Simulation summary

Ru(0001) with O adatoms occupying 25% of the hcp hollow sites in a (2×2) array, tricarbonyl(2,3-dimethylbutadiene)ruthenium adsorbed, cell footprint 1.01 nm², gas pressure set to 10 Pa / transition-state theory on optB88-vdW//r2SCAN+rVV10 (remark: not checked against measurements) / log10 θ_eq of the intact molecule at 250 °C, neglecting reactions: 0.0
methylated amorphous SiO2 with 2.8 Si-CH3/nm² and 1.4 OH/nm² (model of SiOCH), tricarbonyl(2,3-dimethylbutadiene)ruthenium adsorbed, cell footprint 1.45 nm², gas pressure set to 10 Pa / transition-state theory on rev-vdW-DF2//r2SCAN+rVV10 (remark: not checked against measurements; one patch of a glass that a learned potential made; the slab may have a lower form) / log10 θ_eq of the intact molecule at 250 °C, neglecting reactions: -9.9
pristine (100) surface of TiN, HfCl4 adsorbed on a full inhibitor layer of butylphosphonic acid (bound by BuPO3H2 → PC4H10O3* + ½ H2; 5.6 per nm²), cell footprint 1.78 nm², gas pressure set to 10 Pa / transition-state theory on rev-vdW-DF2//r2SCAN+rVV10 (remark: not checked against measurements; its electronic state is in doubt; with estimated vibrations) / log10 θ_eq of the intact molecule at 250 °C, neglecting reactions: -10.8
W (110), bare, HfI4 adsorbed on a full inhibitor layer of ethanol (bound by EtOH → C2H5O* + ½ H2; 6.7 per nm²), less one molecule per cell,, cell footprint 1.48 nm², gas pressure set to 10 Pa / transition-state theory on optB88-vdW//r2SCAN+rVV10 (remark: not checked against measurements; the reference layer relaxed to a lower form; with estimated vibrations) / log10 θ_eq of the intact molecule at 250 °C, neglecting reactions: -8.7